Simulation summary

compound  space group  case  method  remark  result
MoTe2O7  P21/c  -  HSE06 hybrid DFT  -  magnetic moment per atom 0.00 μB/atom
YZn$_{11}$ intermetallic  I4$_{1}$/amd, tetragonal  -  r2SCAN meta-GGA  -  formation enthalpy -0.23 eV/atom
TbHoCo$_{4}$ intermetallic  F$\bar{4}$3m, cubic  -  r2SCAN meta-GGA  4f moments left out  magnetic moment per atom 0.67 μB/atom
(100) half-Heusler HfCoBi surface  -  slab: large  r2SCAN meta-GGA  -  r2SCAN-calculated oxygen adsorption energy ΔE_O -1.273 eV
Ra2AuScO4  P4/mmm  (001) surface  r2SCAN meta-GGA  may be polar  γ$_{surf}$ 1.34 J/m²
Mn$_{2}$Os$_{7}$ intermetallic  P$\bar{3}$m1, trigonal  -  r2SCAN meta-GGA  -  G 150 GPa; Young modulus 388 GPa
Rh$_{4}$Pt intermetallic  Immm, orthorhombic  -  r2SCAN meta-GGA  -  formation enthalpy -0.01 eV/atom
Ti$_{4}$TcMn intermetallic  Pmmn, orthorhombic  -  r2SCAN meta-GGA  -  computed band gap 0.00 eV
La7Ir5  C2/m  -  r2SCAN meta-GGA  -  ρ 9.57 g/cm3; ΔE vs. competing phases 9 meV per atom; E$_{coh}$ per atom 6.01 eV/atom; D(E$_{F}$) 0.60 per eV per atom
La2SeF4  R-3m  -  HSE06 hybrid DFT  -  computed band gap 4.26 eV
lutetium aluminum nitride (Lu$_{4}$AlN$_{3}$)  P6$_{3}$/mmc, hexagonal  (10$\bar{1}$2) slab  r²SCAN+rVV10  -  electron work function 3.08 eV
scandium platinum antimonide (Sc$_{5}$Pt$_{2}$Sb)  I4/mcm, tetragonal  -  r2SCAN meta-GGA  -  B$_{0}$ 88 GPa
Hf3C2O  C2/m  interstitial N  r2SCAN meta-GGA  with one O atom pushed out of its site, with the framework broken  binding energy E$_{b}$ of one inserted N atom 1.46 eV
Ge$_{2}$Sb$_{2}$S$_{5}$  P$\bar{3}$m1, trigonal  -  r²SCAN+rVV10, harmonic  -  lowest Γ-point optical phonon frequency (r2SCAN, negative if imaginary) -86 cm-1; highest zone-centre mode frequency from r²SCAN, neglecting LO–TO splitting 293 cm-1; lowest cell-doubling phonon frequency (r2SCAN, negative if imaginary) -94 cm-1; largest imaginary phonon frequency (r2SCAN, given as negative, 0 if none) -94 cm-1; phonon cutoff frequency from r2SCAN 293 cm-1
(210) RaTaO$_{2}$N surface  P4/mmm, tetragonal  -  r²SCAN+rVV10  -  γ$_{surf}$ 1.33 J/m²
yttrium gallium zirconium oxide (Y$_{15}$GaZr$_{16}$O$_{56}$)  R$\bar{3}$m, rhombohedral  -  r2SCAN meta-GGA  -  volume 13.1 Å3/atom
praseodymium iridium germanide (PrIrGe)  Pnma, orthorhombic  -  r2SCAN meta-GGA  -  formation enthalpy -0.86 eV/atom
ordered Hf$_{0.5}$Zr$_{0.5}$O$_{2}$  P2$_{1}$/c, monoclinic  -  HSE06 hybrid DFT  -  computed direct gap E$_{g}$^dir 5.39 eV; bandgap calculated with spin–orbit coupling (SOC) 5.38 eV
sulvanite-type Cu3TaS4  P-43m  (100) surface  the study of adsorption in HSE06 (starting from r²SCAN's structures)  -  E$_{ad}$ of H using HSE06 0.91 eV
(0001) CaYIO$_{6}$ surface  P$\bar{3}$1c, trigonal  -  r2SCAN meta-GGA  may be polar  γ$_{surf}$ 1.41 J/m²
Ta3Nb8SbO28F4  Cmmm  -  HSE06 hybrid DFT  -  computed band gap 3.37 eV
Fe$_{4}$Al$_{3}$ intermetallic  P1, triclinic  -  r2SCAN meta-GGA  -  ρ 5.70 g/cm3; ΔE vs. competing phases 59 meV per atom; E$_{coh}$ per atom 4.38 eV/atom; D(E$_{F}$) 0.52 per eV per atom
Ag2CdSiS4  Pmn21  -  HSE06 hybrid DFT  -  magnetic moment per atom 0.00 μB/atom
(100) τ-MnAl surface  -  -  r2SCAN meta-GGA  -  γ$_{surf}$ 1.91 J/m²